Computed values

La3AuSnS7 [P63], 197Au Mössbauer spectrum by r²SCAN → quadrupole splitting (Au) 4.11 mm/s, field gradient Vzz (Au) 38.7 ×10²¹ V/m², field gradient's asymmetry (Au) 0.00
Np2Ir3Zn [R-3m], 193Ir Mössbauer effect by r²SCAN → quadrupole splitting (Ir) 4.59 mm/s, field gradient Vzz (Ir) 26.3 ×10²¹ V/m², field gradient's asymmetry (Ir) 0.93
CsAg2IrCl8 [P-1], 193Ir Mössbauer effect by r2SCAN+rVV10 → quadrupole splitting (Ir) 1.99 mm/s, field gradient Vzz (Ir) 12.3 ×10²¹ V/m², field gradient's asymmetry (Ir) 0.56
CaAgAuGa2 [Imm2], 197Au Mössbauer effect by r²SCAN → quadrupole splitting (Au) 1.86 mm/s, field gradient Vzz (Au) 16.6 ×10²¹ V/m², field gradient's asymmetry (Au) 0.59
Cu6AuSi [P-6m2], 197Au Mössbauer spectrum by r²SCAN → quadrupole splitting (Au) -0.02 mm/s, field gradient Vzz (Au) -0.156 ×10²¹ V/m², field gradient's asymmetry (Au) 0.00
Ti6PdAu [Pm-3], 197Au Mössbauer spectrum by r²SCAN → quadrupole splitting (Au) -0.05 mm/s, field gradient Vzz (Au) -0.51 ×10²¹ V/m², field gradient's asymmetry (Au) 0.00
La6CoIrIn2 [I4/mmm], 193Ir Mössbauer effect by r²SCAN → quadrupole splitting (Ir) 1.05 mm/s, field gradient Vzz (Ir) 6.84 ×10²¹ V/m², field gradient's asymmetry (Ir) 0.00
Fe6Co5Ir [Immm], 193Ir Mössbauer effect by r²SCAN → quadrupole splitting (Ir) 0.18 mm/s, field gradient Vzz (Ir) 1.16 ×10²¹ V/m², field gradient's asymmetry (Ir) 0.05